self-diffusion of Rh along the fcc Rh Σ5 (310)[001] symmetric tilt grain boundary was studied in RPBE (remark: the same calculation in r2SCAN missed its lab check), where its Em^vac along [001] for Rh equals 0.76 eV, its Em^vac along [1-30] for Rh equals 0.77 eV, its Rh self-interstitial migration energy along [001] equals 0.23 eV and its Rh self-interstitial migration energy along [1-30] equals 0.21 eV.